Q: What does DFT (PBEsol) give for ordered InAs0.25P0.125Sb0.625 [Cm, monoclinic]?
A: The volume is 31.8 Å³ per atom.

Q: What does r2SCAN meta-GGA give for vanadium substituting for Si in FeSi [Pm-3m, cubic] (on 1 of 16 sublattice sites) (remark: doubtful: the average over energy may be far from the value at the Fermi level itself, and can even change the other way)?
A: The density of states within about 0.4 eV of the Fermi level is 0.686 states/eV per atom.

Q: What does vdW-DF-cx give for W substituting for Ta in Ta2PdS6 [C2/m] (1 in 6) (remark: doubtful: it includes the strain energy of another functional's geometry)?
A: The substitution energy is 1.67 eV.

Task: estimate the DFT (PBEsol) result for the (010) surface plane of Fe4Mn [Fmmm, orthorhombic] (d_slab = 3.9 Å) (remark: doubtful).
Answer: net magnetic moment 1.77 μB per atom

Task: estimate the SevenNet-l3i5+D3(BJ) (machine-learned potential) result for Bi4Te4SO [P2/m, monoclinic] (remark: doubtful: the cell and its end members may not have kept one structure).
Answer: energy of mixing from Bi2Te2S and Bi2Te2O in the R-3m structure 6.505 meV/atom

Task: estimate the r2SCAN meta-GGA result for NbIr3Al2 [P4/mmm].
Answer: lattice constant a 2.920 Å, lattice constant c 10.02 Å, density 14.07 g/cm³, mean distance to the nearest neighbour 2.615 Å and mean distance from Al to its 8 nearest neighbours 2.579 Å

Q: What does r2SCAN+D3(BJ)-ATM give for Zn2Ag2Ca [I4/mmm, tetragonal]?
A: The density of states within about 0.4 eV of the Fermi level is 0.409 states/eV per atom.

Task: estimate the HSE03 result for the (101) surface plane of Cu4Pd5 [I4/mmm, tetragonal] (d_slab = 6.7 Å).
Answer: work function 4.83 eV

Q: What does optB88-vdW give for Zn2AuZr [Fm-3m, cubic]?
A: The theoretical band gap is 0.00 eV.

Task: estimate the DFT (PBEsol) result for N substituting for O (N_O) (site 5 of 5) in Li4TeO5 [P-1, triclinic] (on 1 of 20 sublattice sites) (remark: doubtful).
Answer: theoretical widest gap near the Fermi level 1.566 eV

Q: What does vdW-DF-C09 give for the (110) surface plane of Co3MoTi4 [P4/mmm, tetragonal] (d_slab = 4.3 Å) (remark: doubtful: it includes the strain energy of another functional's geometry)?
A: The surface energy is 2.54 J/m².

Q: What does HSE06 hybrid DFT give for the (001) surface plane of Ru6TaTi5 [Immm, orthorhombic] (d_slab = 13.0 Å) (remark: doubtful: it includes the strain energy of another functional's geometry)?
A: The surface energy is 2.85 J/m².

Task: estimate the r2SCAN meta-GGA result for a neutral C vacancy (V_C) in CrTi4CN4 [R3m, rhombohedral] (40-atom supercell).
Answer: density of states within about 0.4 eV of the Fermi level 0.361 states/eV per atom, spin polarisation near the Fermi level -2.64 %, net spin moment of the cell 9.349 μB and largest spin moment on one atom 2.438 μB

Q: What does DFT (PBEsol) give for In substituting for Si (site 3 of 3) in Y2Ir3Si5 [C2/c] (1 in 20)?
A: The substitution energy is 1.83 eV.

Q: What does DFT (PBEsol) give for the (110) surface of Zn2SnO4 [Cmmm] (4.8 Å film)?
A: The theoretical band gap is 1.67 eV.

Q: What does HISS give for the (100) surface plane of Nb8TaTi2 [C2/m, monoclinic] (d_slab = 11.6 Å)?
A: The work function is 3.45 eV.

Task: estimate the r2SCAN+rVV10 result for a neutral Ti vacancy (V_Ti) in AlTi2Sr3O9 [P-3m1, trigonal] (pure-element reservoirs, 45-atom supercell).
Answer: formation energy 17.42 eV

Q: What does TPSS give for Zn2Ti3N [P4132, cubic]?
A: The density of states within about 0.4 eV of the Fermi level is 0.919 states/eV per atom.

Task: estimate the PET-OMat-S (machine-learned potential) result for a neutral Ca interstitial in Ca2Pt4GaSn3 [P-4m2] (30-atom cell, from the pure elements).
Answer: formation energy 0.99 eV

Q: What does DFT (PBEsol) give for a neutral Sn-on-Ge antisite defect (Sn_Ge) (next to 3 Ge and 1 Sn) in ordered Sn0.4Ge0.6 [I41, tetragonal] (30-atom supercell)?
A: The density of states within about 0.4 eV of the Fermi level is 0.068 states/eV per atom.

Q: What does r2SCAN+rVV10 give for Cr substituting for V (site 2 of 3) in V3RuNi3Si5 [R3m] (1 in 9) (remark: doubtful: it includes the strain energy of another functional's geometry)?
A: The substitution energy is 0.74 eV.

Q: What does r2SCAN meta-GGA give for a neutral Fe vacancy (Vac_Fe) (site 3 of 6) in IrFe14V [Cmmm, orthorhombic] (32-atom supercell) (remark: doubtful)?
A: The density of states within about 0.4 eV of the Fermi level is 0.638 states/eV per atom, the spin polarisation near the Fermi level is -45.87 %, the net spin moment of the cell is 67.98 μB and the largest spin moment on one atom is 2.890 μB.

Q: What does TPSS give for a neutral Ge interstitial (Ge_i) in ordered Ge0.125Si0.875 [P2/c, monoclinic] (Si-rich case, periodic cell with 32 atoms) (remark: doubtful: it includes the strain energy of another functional's geometry)?
A: The formation energy is 3.34 eV.

Q: What does HSE12 give for the (110) surface plane of MoNb4 [I4/m, tetragonal] (d_slab = 15.4 Å)?
A: The work function is 3.66 eV.

Q: What does r2SCAN meta-GGA give for Ti24Al8C15P [P3m1]?
A: The density of states within about 0.4 eV of the Fermi level is 0.311 states/eV per atom.

Q: What does HISS+SOC give for the (11-20) surface plane of SnAuNiSb [P3m1, trigonal] (d_slab = 10.3 Å) (remark: doubtful: it includes the strain energy of another functional's geometry)?
A: The surface energy is 0.87 J/m².

Q: What does r2SCAN meta-GGA give for the (100) surface plane of GaPd2Y2 [P4/mbm, tetragonal] (d_slab = 11.2 Å)?
A: The theoretical band gap is 0.00 eV.

Q: What does r2SCAN meta-GGA give for Pb3NiY5 [P63/mcm, hexagonal]?
A: The lattice constant a is 9.130 Å and the lattice constant c is 6.720 Å.

Q: What does HSE06 hybrid DFT give for the (110) surface of Ca2AgIn [Fm-3m] (5.3 Å film)?
A: The theoretical band gap is 0.00 eV.

Task: estimate the HISS result for Tl substituting for In (Tl_In) (site 2 of 2) in InGd3O6 [R-3, rhombohedral] (on 1 of 4 sublattice sites).
Answer: theoretical widest gap near the Fermi level 5.178 eV, theoretical gap between filled and empty levels 5.178 eV, net spin moment of the cell 84 μB and largest spin moment on one atom 6.923 μB

Task: estimate the DFT (PBEsol) result for Pt5Rh6Ta [Cmmm, orthorhombic].
Answer: density of states within about 0.4 eV of the Fermi level 1.127 states/eV per atom

Q: What does rev-vdW-DF2 give for a neutral Pt vacancy (next to 4 Ga and 8 Pt) in HfPt6Ga [P4/mmm] (32-atom cell)?
A: The density of states within about 0.4 eV of the Fermi level is 0.461 states/eV per atom.